Hf2Zr2NbS10 (space group #156), +1% biaxial strain in the (0001) plane
functional: HSE06+D3(BJ)
density of states within about 0.4 eV of the Fermi level: 0.129 states/eV per atom

SrPdF6 (space group #148)
functional: r²SCAN
remark: doubtful
mean electron mass: 3.41 electron masses